First-principles data

Within perturbation theory (r2SCAN), monoclinic Ga₄CaO₇ (space group C2/c) is found to have an AMSET input high-frequency relative permittivity of 3.1.
laurionite-type BaOHI was studied in DFT-r2SCAN, where its CB to CB+1 separation ΔE at the CBM k-point equals 0.13 eV, its minimum splitting between the top two valence bands near the VBM equals 0.00 eV, its minimum eigenvalue of the hole effective-mass tensor equals 1.55 mₑ, its largest principal effective mass of holes equals 3.41 mₑ, its abs(E_v↑ − E_v↓) equals 0.00 eV and its vertical energy spacing from the valence band edge to the next band below equals 0.02 eV.
The (110) facet of cubic CoSbS (space group P2₁3) (ISPIN = 1) was studied in DFT-r2SCAN (remark: may be polar), where its surface energy γ equals 1.19 J m⁻².
Within DFT-r2SCAN, SrZnSnSe4 (space group Ama2) is found to have a LTC in the direction of easiest heat flow at 300 K from the phonon Boltzmann equation at the r2SCAN level of 1.78 W m-1 K-1.
The (121) facet of tetragonal Cu₂AgAsTe₄ (space group I-4) was studied in DFT-r2SCAN, where its surface energy γ equals 0.27 J m⁻².
Within DFT-HSE06, triclinic Ni₅Li₃O₁₀ (space group P-1) (temperature: 300) (remark: without scattering by spins, k-mesh untested) is found to have a BTE-calculated κ_latt in the direction of easiest heat flow at 300 K (DFT-HSE06) of 12.20 W m-1 K-1, an average lattice thermal conductivity without isotope scattering at 300 K from the Boltzmann transport equation using HSE06 of 7.73 W m-1 K-1, a lattice thermal conductivity κ_a at 300 K (Boltzmann transport, HSE06 hybrid functional) of 10.93 W m-1 K-1, a b-axis lattice thermal conductivity at 300 K (HSE06, phonon BTE) of 3.91 W m-1 K-1 and a HSE06 κ_ph(300 K) along the crystallographic c axis from the Peierls–Boltzmann equation of 5.34 W m-1 K-1.
Within DFT-r2SCAN, Ca3Ni4As4 (space group Immm) is found to have a volume per atom of 17.7 Å3/atom.
Within DFT-PBEsol, the (10-11) surface of ScHfN (space group P3m1) is found to have a surface energy γ of 1.65 J m⁻².
Within DFT-HSE06, cubic Zn₂Ge₃O₈ (space group P4₃32) is found to have a calculated min. direct gap of 4.63 eV.
V3Mo3Si2 (space group R32) was studied in linear response in r2SCAN, where its dimensionless e-ph coupling constant equals 0.35.
Within DFT-r2SCAN, LuHf4N5 (space group I4/m) is found to have a shear modulus of 175 GPa and an E of 429 GPa.
Within DFT-r2SCAN, Co3NiSi8 (space group Pm-3m) is found to have a r2SCAN full-QHA average linear CTE at 300 K of 8.4 ppm/°C and a fraction of the positive contribution to thermal expansion canceled by modes with negative Grüneisen parameters at 300 K (r2SCAN) of 0.00 %.
The (102) surface of PbY2Te4 (space group Pnma) was studied in DFT-r2SCAN, where its surface energy γ equals 0.32 J m⁻².
Within DFT-r2SCAN, tetragonal ZnTi₃O (space group P4/mbm) is found to have a bulk modulus of 153 GPa.
Within r2SCAN+rVV10, the (110) facet of tetragonal CuPd₆Mn₂ (space group P4₂/mnm) is found to have an electron work function of 4.81 eV.
Y4NiAu3 (space group Amm2) was studied in DFT-r2SCAN, where its net magnetic moment μ equals 0.00 μB/atom.
Within DFT-r2SCAN, the (111) surface of VPd6Al (space group P4/mmm) is found to have an electron work function of 4.54 eV.
Within r2SCANh, Mg2VO3 (space group P-3m1) is found to have a volume per atom of 9.4 Å3/atom.
Within perturbation theory (r2SCAN), orthorhombic Be₂MgTe₃ (space group Cmc2₁) (temperature: 900, bands: hse06, carriers: electrons, doping: 19) is found to have an AMSET input high-frequency relative permittivity of 6.3.
Within r2SCAN+rVV10, the (110) facet of cubic pyrochlore Sc₂Ge₂O₇ is found to have a VBM depth below vacuum of 6.62 eV.
Within DFT-r2SCAN, the (102) facet of tetragonal Zn₄O₃S (space group I-42m) is found to have a VBM depth below vacuum of 6.16 eV.
Within DFT-r2SCAN, Zr3GaC (space group Pm-3m) is found to have a volume per atom of 18.2 Å3/atom.
Within r2SCAN+U, with independent particles, CuCr2O4 (space group I41/amd) (gap: own, wavelength: 242, period: 125, width: 38, height: 188) is found to have a real part of the film's complex refractive index at 242 nm of 2.66 and a film extinction coefficient at 242 nm of 0.60.
cubic CdAuSb (space group F-43m) was studied in the Boltzmann equation for a metal (on r2SCAN's electron-phonon coupling, with PBEsol's spin-orbit correction), where its electron λ_mfp(300 K) equals 9.0 nm, its intrinsic (phonon-limited) resistivity ρ_e-ph at T = 300 K (r²SCAN plus SOC correction, if any) equals 25.49 μΩ·cm, its electrical resistivity of a square nanowire 8 nm wide at 300 K (r2SCAN, with any SOC correction) equals 46.4 μΩ·cm, its Drude relaxation time at 300 K (r2SCAN, with any spin-orbit correction) equals 10.0 fs, its maximum-to-minimum directional resistivity ratio from r2SCAN with any spin-orbit coupling correction equals 1.00 and its minimum over directions of the phonon-limited resistivity ρ at 300 K (r2SCAN, with SOC correction if any) equals 25.49 μΩ·cm.
cubic Sc₃SbTe₃ (space group I4₁32) was studied in r2SCAN+rVV10, where its shear modulus equals 32 GPa and its E equals 79 GPa.
Within PBE0, trigonal HfCaBr₆ (space group P-31m) is found to have a net magnetic moment μ of 0.00 μB/atom.
Within r2SCAN+U, monoclinic Fe₃CaSi₄O₁₂ (space group C2) is found to have a net magnetic moment μ of 0.00 μB/atom.
The (130) surface of La2Pt4Cu3 (space group Cmce) was studied in DFT-r2SCAN, where its surface energy γ equals 1.28 J m⁻².
Within r2SCAN+U, Fe12O13 (space group P-1) is found to have a calculated electronic band gap of 1.33 eV.
Within r2SCAN+rVV10, tetragonal ordered Mg₀.₂Hg₀.₈Se (space group I-4) is found to have a volume per atom of 28.4 Å3/atom.
Ba3In2P4 (space group C2/c) was studied in DFT-HSE06, where its calculated min. direct gap equals 1.84 eV, its ρ_calc equals 4.68 g/cc and its decomposition energy (negative if stable) equals -26 meV per atom.
Within r2SCAN+rVV10, hexagonal LiKS (space group P6₃/mmc) is found to have a formation energy of -1.39 eV/atom.